formula  space group  system  expt.  method  calculated energy gap [eV]
K₂ScInCl₆  R3̄, no. 148  -  -  DFT-r2SCAN  3.04
ordered ZnS₀.₅Te₀.₅  P4̄m2, no. 115  uniaxial strain ε = -1.6% along [001]  unstrained ZnS0.5Te0.5 (alloy): band gap 2.36 eV  DFT-HSE06  1.96